- Sn at the [001] Σ13 (510) symmetric tilt grain boundary in bcc Mo, Mo-site substitution at the loosest site, GB area per solute 0.76 nm²: r²SCAN (remark: this method missed its lab check) impurity segregation energy with respect to the substitutional position in bulk Mo (negative = attractive) -1.19 eV